Calculations on Ba2N2Ni3 in Aea2 with DFT-r2SCAN yield a K_0 of 80 GPa.